Computed values

Q: What does PBEsol give for Ta2Ni (P4/nmm) (remark: without LO-TO splitting)?
A: The highest-frequency Γ mode without LO–TO splitting is 219 1/cm.

Q: What does r²SCAN give for monoclinic CdNa2GeTe2Se2 (C2)?
A: The enthalpy of formation is -0.69 eV atom⁻¹.

Task: estimate the HSE06+D3(BJ) result for rhombohedral BaSe2O6 (R3).
Answer: electron band mass 1.68 m₀

Task: estimate the MACE-MPA-0 (machine-learned potential) result for KZn4Sb3 (P4/mmm) (remark: without LO-TO splitting).
Answer: highest-frequency Γ mode without LO–TO splitting 171 1/cm

Q: What does WC give for tetragonal LiPt2Ru (P4/mmm)?
A: The density of states N(E) averaged over approximately EF ± 0.2 eV is 0.931 states/eV per atom and the average Fermi velocity is 3.814 10⁵ m/s.

Task: estimate the r²SCAN result for orthorhombic Ti3Y (Cmcm).
Answer: D_calc 4.722 g/cm3, ⟨dNN⟩ 2.951 Å, lattice parameter a 6.295 Å, cell length b 10.76 Å, unit-cell edge length c 4.828 Å and mean distance between the yttrium site and the 12 closest atoms 3.101 Å

Task: estimate the HSE06 result for MoSi2-type AlAu2 (+2% biaxial strain in the (110) plane).
Answer: calculated band gap 0.00 eV
When unstrained AlAu2 (phase not stated) is measured, the band gap is 0 eV (metallic, no gap).

Q: What does HSE06 give for trigonal Ir9Ti2Hf (P-3m1) (remark: doubtful: it includes the strain energy of another functional's geometry)?
A: The enthalpy of mixing ΔH_mix from the Pm-3m end members TiIr3 and HfIr3 is 10.86 meV per atom.